Calculated properties

B1-phase GaN with Li occupying 8.33% and Ti occupying 16.7% of cation sites (zero stress, one Ga36Ti8Li4N48 special quasirandom structure (SQS)) was studied in r2SCAN+rVV10 (remark: this method missed its lab check), where its total energy difference with respect to the wurtzite phase equals 505.1 meV per formula unit.

In on Ga's site next to a vacancy of Ga in wurtzite GaN (P63mc) (net spin 2 μB at charge +1 and 3 μB at charge 0) was studied in HISS (remark: the same atoms are lower as another defect; may be a broken-symmetry spin state; the spin is unsure; such values missed their lab check), where its Franck–Condon shift d_FC in charge state +1, from the geometry of charge state 0 equals 0.68 eV, its dimensionless Huang–Rhys coupling constant S for the defect relaxing in charge state +1 from its charge 0 geometry equals 19, its energy of the effective phonon mode at charge +1, 1D configuration coordinate for the +1/0 transition equals 31 meV, its Franck–Condon shift d_FC in charge state 0, from the geometry of charge state +1 equals 0.58 eV, its dimensionless Huang–Rhys coupling constant S for the defect relaxing in charge state 0 from its charge +1 geometry equals 16 and its energy of the effective phonon mode at charge 0, 1D configuration coordinate for the +1/0 transition equals 30 meV.

A free-standing 1.28 nm thick (100) film of NiSi (Pnma) (20 atomic layers, both faces Si-terminated and cut 0.87 Å above the next Ni layer, with 5.4 O atoms/nm² adsorbed in an ordered layer on the top face, 300 K, current along [010]) was studied in RPBE on rescaled r2SCAN geometries (remark: not checked against measurements), where its ballistic electrical conductance per unit transverse length equals 7.96 G₀/nm, its G_ballistic/A equals 0.475 ×10¹⁵ S/m², its ballistic conductance per area normalized to the bulk value equals 0.843, its ratio of electrical conductivity to that of the bulk for a common constant relaxation time equals 0.567 and its ballistic conductance relative to the clean film along the same crystal direction equals 0.919.

Within LDA, rock-salt AlN doped with 16.7 at.% Fe (cation basis) (zero stress, one Al40Fe8N48 special quasirandom structure (SQS)) (remark: the same calculation in r2SCAN+rVV10 missed its lab check; an electronic state is unsure; a structure has almost no gap, so the k-mesh may be too coarse) is found to have a total energy difference with respect to the wurtzite phase of 0.2 meV per formula unit.

Within LAK ΔSCF on r2SCAN geometries, an added O atom (bonded to 2 Hf at 2.10 to 2.29 Å and 3 Mo at 2.19 to 2.27 Å; 1.5 Å outside the electrode's outer plane) at interstitial O (1.5 Å outside the electrode's outer plane) in a stack of monoclinic-phase HfO2(010) between two Mo(110) electrodes (remark: atoms' shifts narrowly missed their lab check; one small model of the interface; the shift's zero is unsure by a few tenths of an eV) is found to have an O 1s binding energy shift referenced to the average in defect-free monoclinic HfO2(010) at 3–5.5 Å from the metal of 0.16 eV.

Within r2SCAN ΔSCF on r2SCAN+rVV10 geometries, an N atom (in Cl3H5HfN3Ti; bonded to H, Ti and Hf) of the adsorbed product of the step Hf-N-H* + TiCl4 → Hf-N-TiCl3* + HCl (earlier: HfCl4 binds at N-H and loses Cl as HCl, then NH3 replaces the grafted group's Cl with NH2, releasing HCl (three times)) on β-Si3N4(0001) surface with 6.0 NH2 and 6.0 NH groups per nm² (at a coverage of 0.67/nm²) (remark: not checked against measurements; the product may have lower forms) is found to have a N 1s binding energy shift relative to N bonded to 3 H in gas-phase NH3 of -5.50 eV, an initial-state contribution to the N 1s core-level shift relative to N bonded to 3 H in gas-phase NH3 of -1.83 eV and a screening contribution to the N 1s binding energy shift with respect to N bound to 3 H atoms in gaseous NH3 of -3.67 eV.

diffusion of the pair of substitutional B and a vacancy on Si sites along the coincidence interface of Si-terminated NiSi2(111) with Ti-terminated TiN(111) (7:12 coincidence cell, rotation angle 10.9°, TiN strained by -2.8% and -2.8%) was studied in RPBE (remark: the same calculation in r2SCAN missed its lab check; an idealized interface), where its ΔE_seg (reference: same defect in bulk NiSi2, negative = segregation favored) equals -0.85 eV.

W on Ga's site near the interface of amorphous HfO2 on amorphous InGa3Zn2O8 (0.9 Å into the amorphous InGa3Zn2O8 from interface 2, at a site bonded to 4 O) was studied in HSE (remark: one site in one model), where its net spin polarization N↑ − N↓ in charge state +3 equals 0.00 μB, its W–O bond length, the shortest bond of the W atom, in charge state +3 equals 1.762 angstrom and its IAO charge on the tungsten atom (q = +3) equals 2.04 e.

The reaction ZrI2* + F* + SiI4(g) → ZrI3* + SiFI3(g) at a top Zr atom (originally bonded to 6 F) on amorphous ZrF4 (1.39 nm² cell) was studied in ωB97M-V//r2SCAN+rVV10 (remark: not checked against measurements; one site of one small amorphous model), where its reaction energy for uptake of the ligand equals 0.23 eV.

the reaction Ru(Me-amd)2(CO)2* → Ru(CH3NC(CH3)NCH2)(Me-amd)(CO)2* + H* on Ru(0001) precovered with 13.2 Al per nm² (1.59 nm² cell, Me-amd: N,N'-dimethylacetamidinate) was studied in harmonic transition-state theory on RPBE//rev-vdW-DF2 (remark: the barrier may be too high, as the path starts above the reactants' lowest state; the surface itself rearranges; the layer rearranges into a higher form than its reference, and a lower one may exist; the search may have missed a lower arrangement of the layer; may be too fast, as any rise to the separated fragments isn't counted; the reactant is unbound in this method, so this means little), where its decadic logarithm of the forward rate coefficient in s⁻¹ at 200 °C equals -11.2, its decadic logarithm of the forward rate coefficient in s⁻¹ at 300 °C equals -7.1 and its decadic logarithm of the forward rate coefficient in s⁻¹ at 400 °C equals -4.2.

A Ga atom (with a share of the trapped electrons; neighbours O at 1.85, 1.86 and 2.00 Å; nearest metal In at 2.79 Å; 1.47 Å from the defect) at an O vacancy (charge 0; the missing O was bonded to 2 In and 1 Ga; nearest metals Ga at 1.5 Å, In at 1.8 Å, In at 2.3 Å, Ga at 3.4 Å and Ga at 3.4 Å) in a-InGaO (In:Ga = 1:2) was studied in HSE06 on r2SCAN geometries (remark: such values missed their lab check; a learned potential made the glass), where its NQCC C_Q for Ga-71 equals 19.9 MHz and its EFG asymmetry parameter η equals 0.53.

Within PBEsol on HSE06 geometries, the Cl_O–F_O center in monoclinic zirconium dioxide (P21/c) (charge +1, spin 1/2, on the O site with 3 Zr at a mean 2.09 Å and the O site with 3 Zr at a mean 2.09 Å, about C1 symmetry, nucleus: O with 4 Zr at 2.11 to 2.29 Å, 2.11 Å from the atom with the most spin) is found to have a ¹⁷O A_iso of 2.42 MHz, an anisotropic ¹⁷O hyperfine coupling constant b (A∥ = a + 2b) of -6.84 MHz, a nuclear quadrupole coupling constant of ¹⁷O of -0.46 MHz and a local spin population from Voronoi analysis of 0.072 electrons.

Within CCSD(T)//ωB97X-D3(BJ), the gas-phase dissociative ionization e⁻ + NbCl5(OH2) → NbCl5 + H2O⁺ + 2 e⁻ (remark: not checked against measurements) is found to have a 0 K thermochemical threshold energy of 13.19 eV.

The etch step (*Si)2(*SiH)Si(NH2) + HBr(g) → (*Si)2(*SiH)SiBr + NH3(g) (HBr replacing NH2) on (NH2 + H)/Si(100)-(2×1) (one pair on each dimer, every NH2 on the same side of the row) (1.18 nm² supercell) was studied in transition-state theory on HSE06-D3(BJ)//r2SCAN+rVV10 with a ωB97M-V cluster correction (remark: r2SCAN+rVV10 missed its lab check on barriers; a higher saddle may lie on the way; a lower path may exist; the saddle covers only a later part of the step), where its log₁₀ of the surface reaction rate constant k (s⁻¹) from the adsorbed state at 25 °C equals 5.8, its log₁₀ of the surface reaction rate constant k (s⁻¹) from the adsorbed state at 250 °C equals 9.2 and its log₁₀ of the surface reaction rate constant k (s⁻¹) from the adsorbed state at 600 °C equals 11.1.

S_ad on the (110) face of Nb (sulfur coverage of 1.6 nm⁻², most stable position) was studied in rev-vdW-DF2, where its vibrational wavenumber of S in the frozen host (lowest of its three modes) equals 82 cm⁻¹, its middle of three vibrational eigenfrequencies with only the S atom free to move equals 261 cm⁻¹ and its S vib. freq. (fixed host, max. of 3 modes) equals 306 cm⁻¹.

AlN(10-10) with one OH on each top Al and one H on each top N, with adsorbed HBr (coverage 1.08 per nm², reacted: split into Br (unbound) and H (on O), 1 Br-H bond opened) was studied in r2SCAN+rVV10 (remark: not checked against measurements; the surface is metastable, as it has a lower form; other products may be lower), where its reactive adsorption energy from the gas (negative if exothermic) equals -0.94 eV.

substitutional C on the Si site near the SiO2/4H-SiC(11-20) interface (d = 2.3 Å into 4H-SiC from interface 1) was studied in HSE (remark: one site in one model; one charge is only metastable; this method missed its lab check), where its (+1/0) charge transition level above the VBM of 4H-SiC equals -0.34 eV.

Within RPBE on rescaled r2SCAN geometries, the point defect B_i in Ru2Al3 (I4/mmm) (p(B2H6) = p(H2) = 1 bar, assuming no compound formation) (remark: not checked against measurements) is found to have a log10 of the equilibrium concentration of dissolved B in atoms per host atom at 100 °C of -7.2.

Within PBEsol on r2SCAN geometries, substitutional V on the Ru site in amorphous Ru46W28N26 (average over sites) (remark: not checked against measurements; a learned potential made the glass; other atoms move most in some hops; some hops don't start from their lowest state; some hops differ from the host atom's; only 2 sites gave a value; sites were chosen for an easy hop of the host's atom) is found to have an activation energy of the vacancy hop relative to that of Ru itself (difference in barriers minus vacancy binding) of -0.59 eV.

Within r²SCAN, an O atom (neighbours Ga at 1.85 Å (which has 4 O), Zn at 1.86 Å (4 O), In at 2.06 Å (5 O); 2.32 Å from the defect) at an O vacancy (charge +2; the missing O was bonded to 1 In, 2 Ga and 1 Zn; nearest metals In at 2.3 Å, Zn at 2.4 Å, Ga at 2.6 Å, Ga at 2.7 Å and Ga at 3.1 Å) in amorphous InGaZnO_x (In/Ga/Zn molar ratio 3/2/1) (remark: not checked against measurements; a learned potential made the glass; without the cell's charged background, about 0.2 eV higher per unit of positive charge; with the core hole its sign may differ) is found to have an initial-state contribution to the O 1s binding energy shift from the average over O atoms in the defect-free film of 0.59 eV and an initial-state O 1s core-level binding energy shift relative to the same atom in the defect-free structure of 0.54 eV.

Within HSE06 on r2SCAN geometries, aluminium phosphide (AlP) (F-43m) (under (111)[11-2] shear, all other stress components relaxed) (remark: on a coarse k-mesh that may miss the band edges) is found to have a band gap at the r2SCAN maximum stress of 0.00 eV.

Within r2SCAN+rVV10 with HSE06 band edges + a hydrogenic model with r2SCAN's band mass, the point defect Bi_S in B1 lead(II) sulfide (remark: spin-orbit coupling matters here, and is left out; this method missed its lab check) is found to have a trap level E_t − E_v (0/-) of 0.00 eV and a trap depth E_c − E_t (0/-) of 0.80 eV.

Within DD-PBE0 on HSE06 geometries, the F_O–F_O center in HZO (HfZrO4) (Pc) (polar orthorhombic phase, Hf and Zr in alternate (001) planes, charge +1, spin 1/2, on the O site with 1 Hf and 2 Zr at a mean 2.11 Å and the O site with 2 Hf and 1 Zr at a mean 2.11 Å, about C1 symmetry, nucleus: Zr with 7 O at 2.06 to 2.26 Å, 3.42 Å from the atom with the most spin) (remark: hardly checked against measurements for such a metal; this charge is never the stable one; much of the isotropic part may be the PAW potential's error; the isotropic part is numerically unsure by about 3 MHz; the orbital term is left out, and may be large; the isotropic part lacks core polarization) is found to have an a_iso(⁹¹Zr) of -15.6 MHz.

the TiI4 + SiI3 → TiI3 + SiI4 reaction with all species adsorbed on Si/Ti-terminated Ti5Si3(0001) was studied in r2SCAN+rVV10//rev-vdW-DF2 (remark: the same calculation in rev-vdW-DF2 missed its lab check; run without spin, with rev-vdW-DF2's change with spin added; the program warned about an electronic state; the barrier may be far too high, as the path may not begin at the reactant's lowest pose), where its energy barrier measured from the isolated adsorbed reactants equals 3.68 eV.

a free-standing (110) film of 6 cation layers cut from rutile (P42/mnm) TiO2 (2×1 cell, bare, doped with 2 La for Ti and 1 O vacancy per 38 Å² cell, dopants in the second cation layer) was studied in LDA on r2SCAN+rVV10 geometries (remark: not checked against measurements), where its solution energy (taking up hexagonal La2O3 and giving off rutile TiO2) equals 0.484 eV per La and its dopant-induced shift in the vacuum-level step ΔE_vac (dopant side minus far side) equals 0.06 eV.

Within G0W0@ωB97X-D3(BJ)//ωB97X-D3(BJ), gaseous BCl2(NHMe) (name: dichloro(methylamino)borane) is found to have a BE of occupied level 1 (levels counted from the highest, degeneracies grouped) of 10.5 eV, a BE of occupied level 2 (levels counted from the highest, degeneracies grouped) of 11.5 eV, a BE of occupied level 3 (levels counted from the highest, degeneracies grouped) of 11.9 eV, a BE of occupied level 4 (levels counted from the highest, degeneracies grouped) of 12.2 eV, a BE of occupied level 5 (levels counted from the highest, degeneracies grouped) of 13.3 eV and a BE of occupied level 6 (levels counted from the highest, degeneracies grouped) of 13.9 eV.

The O_As–Si_As center in zinc blende gallium(III) arsenide (F-43m) (charge -1, spin 1/2, about C1 symmetry, nucleus: As with 4 Ga at 2.44 to 2.46 Å, 2.46 Å from the atom with the most spin) was studied in PBEsol on HSE06 geometries (remark: this charge is never the stable one; the isotropic part lacks core polarization; in a test radical the isotropic part was over 25% off the all-electron value), where its A_iso(⁷⁵As) equals 71.2 MHz and its b(⁷⁵As) (anisotropic hf term, A∥ = a + 2b) equals 12.8 MHz.

Ir migration by the vacancy mechanism in ZrSi2 (Cmcm) (on Zr's site, paired with a vacancy of Zr, axes c < a < b) was studied in optB86b-vdW on r2SCAN geometries (remark: not checked against measurements; an upper bound; activation energies built on it missed their lab check), where its migration energy along [100] equals 3.64 eV, its in-plane (010) migration barrier, upper bound equals 3.83 eV and its maximum saddle-point energy of the dopant-moving jumps, with the lowest dopant–vacancy pair as zero equals 1.96 eV.

Within r²SCAN, magnesium aluminum oxide (MgAl2O4) (Fd-3m) (spinel, shear system (111)[-1-12], other stress components relaxed) (remark: on a k-mesh that may miss the band edges; past the first instability in r2SCAN) is found to have a calculated E_gap (shear strain = 24.5%) of 5.37 eV, a calculated E_gap (shear strain = 28%) of 5.24 eV, a calculated E_gap (shear strain = 31.5%) of 5.12 eV and a calculated E_gap (shear strain = 35%) of 4.95 eV.

The reaction C2H5* + H* → C2H6(g) (recombinative desorption) at an adatom and the nearest rest atom (N-C2H5 and In-H) on otherwise H-covered InN(0001)-2×2 with N adatoms (1.30 nm² cell) was studied in rev-vdW-DF2//r2SCAN+rVV10 (remark: not checked against measurements), where its surface reaction energy excluding product desorption equals 1.32 eV.

Within rev-vdW-DF2, the bond-breaking step HCOOH* → HCO* + OH* on Ir(111) with a pre-adsorbed (EtCp) layer of 1.2 nm⁻² (1.61 nm² surface supercell) (remark: not checked against measurements) is found to have a reaction energy for separately adsorbed reactants and products of 0.00 eV.

Within PBEsol on HSE06 geometries, the point defect Rh_Ga in β-gallium(III) oxide (C2/m) (charge +2, spin 1, on the Ga site with 6 O at a mean 2.00 Å, about Cs symmetry, nucleus: Ga with 6 O at 1.91 to 2.10 Å, 3.12 Å from the atom with the most spin, mean of 2 alike) (remark: the isotropic part lacks core polarization) is found to have a gallium-69 contact hyperfine constant of -12.6 MHz and a dipolar hyperfine coupling T(⁶⁹Ga) (A∥ = A_iso + 2T) of 0.29 MHz.